Simulation summary

[HSE12] LaAuInGe2 (I-4m2): density of states N(E) averaged over approximately EF ± 0.2 eV = 0.235 states/eV per atom
[HSE06 hybrid DFT] YMgAl4 (F-43m): density of states N(E) averaged over approximately EF ± 0.2 eV = 0.528 states/eV per atom
[PBEsol+SOC] V4Cr2N3 (C2): density of states N(E) averaged over approximately EF ± 0.2 eV = 0.845 states/eV per atom
[r2SCAN meta-GGA] SnGe (Pmna), +1% [010] uniaxial strain: density of states N(E) averaged over approximately EF ± 0.2 eV = 0.072 states/eV per atom, E_strain = 0.799 meV/atom, tension-positive uniaxial stress = 0.852 GPa
[WC] Co2NiAl (P4/mmm): density of states N(E) averaged over approximately EF ± 0.2 eV = 1.190 states/eV per atom, mean Fermi velocity ⟨vF⟩ = 1.868 10⁵ m/s, spin polarisation near the Fermi level = -73.52 %, largest single-site spin moment (m_max) = 1.383 μ_B
[DFT (PBEsol)] LuCuGe (P63/mmc): density of states N(E) averaged over approximately EF ± 0.2 eV = 0.302 states/eV per atom
[DFT (PBEsol)] rock-salt InAs (Fm-3m), -1% biaxial strain in the (001) plane: density of states N(E) averaged over approximately EF ± 0.2 eV = 0.551 states/eV per atom, mean Fermi velocity ⟨vF⟩ = 8.553 10⁵ m/s, E_strain = 2.727 meV/atom, mean in-plane stress (negative in compression) = -1.958 GPa
[r2SCAN meta-GGA] Y3TiN4 (Cmmm): density of states N(E) averaged over approximately EF ± 0.2 eV = 0.202 states/eV per atom
[r²SCAN+rVV10] δ′-niobium mononitride, +0.8% [0001] uniaxial strain: density of states N(E) averaged over approximately EF ± 0.2 eV = 0.180 states/eV per atom, mean Fermi velocity ⟨vF⟩ = 4.365 10⁵ m/s, E_strain = 1.202 meV/atom, tension-positive uniaxial stress = 4.927 GPa
[HSE06+D3(BJ)] HfSn2Te6 (P-3m1): density of states N(E) averaged over approximately EF ± 0.2 eV = 0.179 states/eV per atom
[HSE06 hybrid DFT] ZrTiFe2 (P4/mmm): density of states N(E) averaged over approximately EF ± 0.2 eV = 0.160 states/eV per atom
[rVV10] VTe2 (vanadium(IV) telluride) (P-3m1): density of states N(E) averaged over approximately EF ± 0.2 eV = 0.879 states/eV per atom, mean Fermi velocity ⟨vF⟩ = 1.854 10⁵ m/s, spin polarisation near the Fermi level = 74.34 %, largest single-site spin moment (m_max) = 1.357 μ_B
[DFT (PBEsol)] Cu3AsTe2Se2 (C2): density of states N(E) averaged over approximately EF ± 0.2 eV = 0.364 states/eV per atom, arithmetic mean of the Voigt and Reuss shear moduli = 20.96 GPa, Hill Young's modulus EH = 56.84 GPa, polycrystalline Poisson's ratio ν (Hill average) = 0.356, longitudinal wave velocity of the polycrystalline aggregate = 3.941 km/s, S-wave velocity of the polycrystalline material = 1.863 km/s
[optB88-vdW] AlScZr2 (Pmm2): density of states N(E) averaged over approximately EF ± 0.2 eV = 1.228 states/eV per atom, mean Fermi velocity ⟨vF⟩ = 2.306 10⁵ m/s
[WC] Zr2PtCuAl4 (Amm2): density of states N(E) averaged over approximately EF ± 0.2 eV = 0.561 states/eV per atom
[DFT (PBEsol)] NbRuCuAl (F-43m): density of states N(E) averaged over approximately EF ± 0.2 eV = 0.931 states/eV per atom, mean Fermi velocity ⟨vF⟩ = 2.546 10⁵ m/s, arithmetic mean of the Voigt and Reuss shear moduli = 44.84 GPa, Hill Young's modulus EH = 125.3 GPa, single-crystal elastic constant C11 = 225.9 GPa, single-crystal elastic constant C12 = 191.3 GPa
[HSE06 hybrid DFT] ZnGa3Y4 (Imm2): density of states N(E) averaged over approximately EF ± 0.2 eV = 0.566 states/eV per atom
[HSE06 hybrid DFT] SbRh3 (Pm-3m), -1.2% (001) biaxial strain: density of states N(E) averaged over approximately EF ± 0.2 eV = 0.252 states/eV per atom, mean Fermi velocity ⟨vF⟩ = 5.057 10⁵ m/s, E_strain = 5.652 meV/atom, mean in-plane stress (negative in compression) = -5.156 GPa
[HSE06 hybrid DFT] Ag3Sb (Pmmn), +1.5% (010) biaxial strain: density of states N(E) averaged over approximately EF ± 0.2 eV = 0.141 states/eV per atom, E_strain = 2.917 meV/atom, mean in-plane stress (negative in compression) = 1.462 GPa
[rVV10] SrNiCuSi (R3m): density of states N(E) averaged over approximately EF ± 0.2 eV = 0.487 states/eV per atom, mean Fermi velocity ⟨vF⟩ = 5.418 10⁵ m/s
[HSE06 hybrid DFT] VGa (Cmmm): density of states N(E) averaged over approximately EF ± 0.2 eV = 0.361 states/eV per atom, mean Fermi velocity ⟨vF⟩ = 6.621 10⁵ m/s
[r²SCAN+SOC] ReB2-type osmium diboride: density of states N(E) averaged over approximately EF ± 0.2 eV = 0.293 states/eV per atom
[WC] CrFeB2 (Amm2): density of states N(E) averaged over approximately EF ± 0.2 eV = 0.684 states/eV per atom, mean Fermi velocity ⟨vF⟩ = 2.570 10⁵ m/s, spin polarisation near the Fermi level = -2.51 %, largest single-site spin moment (m_max) = 1.576 μ_B
[DFT-LDA] CaLa2Mg (P4mm): density of states N(E) averaged over approximately EF ± 0.2 eV = 1.247 states/eV per atom, mean Fermi velocity ⟨vF⟩ = 2.710 10⁵ m/s
[DFT-LDA] Pd2Al (I4/mmm): density of states N(E) averaged over approximately EF ± 0.2 eV = 0.324 states/eV per atom
[HSE06 hybrid DFT] Ti2Zn3Ga (Pmm2), fixed Zr2Zn3Ga cell: density of states N(E) averaged over approximately EF ± 0.2 eV = 0.452 states/eV per atom
[HSE06 hybrid DFT] Ni2Cu2Ge (P-3m1): density of states N(E) averaged over approximately EF ± 0.2 eV = 0.412 states/eV per atom
[HSE06 hybrid DFT] Sc2TeS (P63/mmc), -3.6% biaxial strain in the (0001) plane, other dimensions held: density of states N(E) averaged over approximately EF ± 0.2 eV = 0.193 states/eV per atom, E_strain = 35.73 meV/atom, mean in-plane stress (negative in compression) = -8.289 GPa
[r²SCAN+D4] MgLa4Zn (P4/mmm): density of states N(E) averaged over approximately EF ± 0.2 eV = 1.224 states/eV per atom
[optB88-vdW] VMoPd (P4/nmm): density of states N(E) averaged over approximately EF ± 0.2 eV = 1.004 states/eV per atom
[DFT (PBEsol)] alpha-iron disilicide, -2.4% (001) biaxial strain: density of states N(E) averaged over approximately EF ± 0.2 eV = 0.366 states/eV per atom, mean Fermi velocity ⟨vF⟩ = 2.798 10⁵ m/s, E_strain = 18.90 meV/atom, mean in-plane stress (negative in compression) = -10.76 GPa
[r2SCAN meta-GGA] LaAuZnP2 (P3m1), on the lattice of LaAuZnAs2: density of states N(E) averaged over approximately EF ± 0.2 eV = 0.044 states/eV per atom